DFT results

- Mo2Ga2C (P63/mmc), O_C center, O doping level: 25%: DFT (PBEsol) (remark: doubtful: the cells may differ in a second way, such as a distortion that only some of them made, so their differences needn't come from the stated change) density of electronic states g(E) within roughly 0.4 eV on either side of the Fermi level 0.471 states/eV per atom
- Zr7TaC4N4 (Pm), Bi substituting for Zr (site 3 of 7), 1 in 21: HSEsol density of electronic states g(E) within roughly 0.4 eV on either side of the Fermi level 0.226 states/eV per atom
- A15 V3Sb, Sn_Sb center, on 1 of 8 sublattice sites: vdW-DF-cx density of electronic states g(E) within roughly 0.4 eV on either side of the Fermi level 0.963 states/eV per atom
- Ca2Pt3Zn (R-3m), neutral H interstitial, 24-atom cell: vdW-DF-cx density of electronic states g(E) within roughly 0.4 eV on either side of the Fermi level 0.336 states/eV per atom
- Zr3AlN (Cmcm), Pb substituting for Zr (14-fold site), 8.33% Pb: HSE06 hybrid DFT density of electronic states g(E) within roughly 0.4 eV on either side of the Fermi level 0.396 states/eV per atom
- Mg5HfAu6 (P-1), neutral Mg vacancy (site 3 of 3), 24-atom cell: r2SCAN meta-GGA density of electronic states g(E) within roughly 0.4 eV on either side of the Fermi level 0.368 states/eV per atom
- ScNi2Ag (P4/mmm), Lu_Sc center, Lu doping level: 12.5%: HSE06 hybrid DFT (remark: doubtful: differences from other cells or methods may come from unequal k-meshes, smearings or other settings) density of electronic states g(E) within roughly 0.4 eV on either side of the Fermi level 0.296 states/eV per atom
- W5GeSi9 (I4mm), Nb_W center (site 1 of 5), Nb doping level: 10%: r²SCAN+SOC density of electronic states g(E) within roughly 0.4 eV on either side of the Fermi level 0.164 states/eV per atom
- HfTa3C2 (P63/mmc): optPBE-vdW density of electronic states g(E) within roughly 0.4 eV on either side of the Fermi level 0.593 states/eV per atom
- 1T-TiSe2, Lu_Ti center, Lu doping level: 11.1%: DFT (PBEsol) density of electronic states g(E) within roughly 0.4 eV on either side of the Fermi level 0.283 states/eV per atom
- TiMo2NbS8 (Imm2), neutral V_S center (site 3 of 4), calculated in a cell of 24 atoms: GAM density of electronic states g(E) within roughly 0.4 eV on either side of the Fermi level 0.349 states/eV per atom, spin polarization near the Fermi level 25.09 %, total spin moment per cell 2.209 μ_B, highest spin magnetic moment among all atomic sites 0.429 μ_B
- Ga6N3PAs2 (P31m): DFT (PBEsol) density of electronic states g(E) within roughly 0.4 eV on either side of the Fermi level 0.117 states/eV per atom
- Ca3ZrPd4 (P4/mmm), Nb substituting for Zr, 1 in 4: r2SCAN meta-GGA density of electronic states g(E) within roughly 0.4 eV on either side of the Fermi level 0.465 states/eV per atom
- LTO La2CuO4: HSE06 hybrid DFT density of electronic states g(E) within roughly 0.4 eV on either side of the Fermi level 0.106 states/eV per atom
- Mn7As3P (Amm2): DFT (PBEsol) density of electronic states g(E) within roughly 0.4 eV on either side of the Fermi level 0.820 states/eV per atom, spin polarization near the Fermi level -18.10 %, highest spin magnetic moment among all atomic sites 3.452 μ_B, formation energy referenced to the P-6m2 phases of Mn7P4 and Mn7As4 21.9 meV/atom
- Pd3AuTe8 (C2/m), neutral Au_Pd center (site 2 of 2), calculated in a cell of 36 atoms: HISS density of electronic states g(E) within roughly 0.4 eV on either side of the Fermi level 0.401 states/eV per atom
- Zn3Al (I4/mmm), neutral V_Zn center (site 1 of 2), calculated in a cell of 32 atoms: DFT (PBEsol) density of electronic states g(E) within roughly 0.4 eV on either side of the Fermi level 0.320 states/eV per atom
- AlB2-type ZrB2 (P6/mmm), Zn substituting for Zr, 1 in 8: DFT-LDA density of electronic states g(E) within roughly 0.4 eV on either side of the Fermi level 0.132 states/eV per atom
- TiTaPt2Al4 (Pmm2), neutral C_i center, calculated in a cell of 32 atoms: r²SCAN+SOC density of electronic states g(E) within roughly 0.4 eV on either side of the Fermi level 0.518 states/eV per atom
- Mg3Sc2Au2Zn (P-4m2), Hg_Zn center, on 1 of 4 sublattice sites: r2SCAN meta-GGA density of electronic states g(E) within roughly 0.4 eV on either side of the Fermi level 0.460 states/eV per atom
- IrSn (P-3m1): DFT-LDA density of electronic states g(E) within roughly 0.4 eV on either side of the Fermi level 0.439 states/eV per atom
- CoAu2CuSn4 (P3m1): r2SCAN meta-GGA density of electronic states g(E) within roughly 0.4 eV on either side of the Fermi level 0.455 states/eV per atom
- CaLa4Te5 (I4/mmm), neutral La_Te center (next to 4 Ca and 2 La), calculated in a cell of 50 atoms: DFT (PBEsol) density of electronic states g(E) within roughly 0.4 eV on either side of the Fermi level 0.666 states/eV per atom
- 2H-NbS2, Au_Nb center, on 1 of 8 sublattice sites: SCAN+rVV10 (remark: doubtful: the cells may differ in a second way, such as a distortion that only some of them made, so their differences needn't come from the stated change) density of electronic states g(E) within roughly 0.4 eV on either side of the Fermi level 0.424 states/eV per atom
- AlB2 (P6/mmm): SG4 density of electronic states g(E) within roughly 0.4 eV on either side of the Fermi level 0.126 states/eV per atom
- CdSn7O8 (Pmm2), neutral Sn vacancy (site 3 of 4), 32-atom cell: rVV10 density of electronic states g(E) within roughly 0.4 eV on either side of the Fermi level 0.148 states/eV per atom
- BaMnGa2Ge (P2/m), Cd_Ga center, on 1 of 12 sublattice sites: DFT (PBEsol) density of electronic states g(E) within roughly 0.4 eV on either side of the Fermi level 0.390 states/eV per atom
- Ta4C2SeS3 (Pm): rVV10 density of electronic states g(E) within roughly 0.4 eV on either side of the Fermi level 0.262 states/eV per atom, formation energy referenced to the R-3m phases of Ta2CS2 and Ta2CSe2 0.229 meV/atom
- Ca2RhPt3 (R-3m), neutral Ca vacancy, 24-atom cell: DFT (PBEsol) density of electronic states g(E) within roughly 0.4 eV on either side of the Fermi level 0.501 states/eV per atom
- L12 NbRu3, substitutional vanadium on the Nb site, on 1 of 8 sublattice sites: AM05 density of electronic states g(E) within roughly 0.4 eV on either side of the Fermi level 1.109 states/eV per atom
- CaIrAl4Si2 (P4/mmm), Mg_Ca center, on 1 of 4 sublattice sites: rMS-RPBEl density of electronic states g(E) within roughly 0.4 eV on either side of the Fermi level 0.208 states/eV per atom
- Zr4TiN5 (I4/m), neutral N interstitial, 30-atom cell: r2SCAN meta-GGA density of electronic states g(E) within roughly 0.4 eV on either side of the Fermi level 0.333 states/eV per atom